* wurtzite gallium nitride (P6<sub>3</sub>mc), iron at the gallium position, spin-polarized, total moment 5 μB at charge state 0 and 4 μB at charge state -1: DD-r2SCAN (remark: this level is far from its measurements; such values missed their lab check) free-to-bound emission linewidth at 0 K (hole capture in charge state -1) 0.48 eV
* SiPh(OMe)3 adsorbed on α-cristobalite SiO2(101) with 4.9 single silanols per nm², molecular adsorption, coverage 0.61 nm⁻²: rev-vdW-DF2//r2SCAN+rVV10 (remark: the same calculation in r2SCAN+rVV10 missed its lab check) energy of adsorption, negative when adsorption is favorable -1.01 eV